First-principles data

formula; symmetry; system; functional; calculated bandgap energy [eV]
Li₅PSe; P4/mmm; fixed Li₅PS cell; HSE; 2.14
N₂S₃O₂; C2/c; -; vdW-DF2; 1.37